Q: What does r2SCAN+rVV10 give for o-ZrO$_2$ (Pca2₁, polar) with 3.12% of O sites vacant and uncompensated ((111) film at -2% biaxial strain, Zr32O62 cell)?
A: The average Z*$_{Born}$(Zr) is 5.29 e and the average Z*$_{Born}$(O) is -2.73 e.

Q: What does r2SCAN+rVV10 give for polar orthorhombic (Pca21) ZrO2 with S on 3.12% of the anion sites (stress-free, Zr32O62S2 cell)?
A: The average Z*$_{Born}$(Zr) is 5.37 e, the average Z*$_{Born}$(O) is -2.71 e and the average Z*$_{Born}$(S) is -2.00 e.

Task: estimate the r2SCAN+rVV10 result for monoclinic (P21/c) ZrO2 with N on 3.12% of the anion sites and F on 3.12% of the anion sites (stress-free, Zr32O60N2F2 cell).
Answer: average Z*$_{Born}$(Zr) 5.27 e, average Z*$_{Born}$(O) -2.65 e, average Z*$_{Born}$(N) -3.23 e and average Z*$_{Born}$(F) -1.59 e

Q: What does r2SCAN+rVV10 give for polar orthorhombic (Pca21) ZrO2 with uncompensated vacancies on 3.12% of the O sites (stress-free, Zr32O62 cell)?
A: The average Z*$_{Born}$(Zr) is 5.29 e and the average Z*$_{Born}$(O) is -2.73 e.

Task: estimate the r2SCAN+rVV10 result for ZrO$_2$ with the tetragonal P42/nmc structure (clamped to the polar phase's (101) plane at -3% biaxial strain, in its own lowest orientation).
Answer: average Z*$_{Born}$(Zr) 5.44 e and average Z*$_{Born}$(O) -2.72 e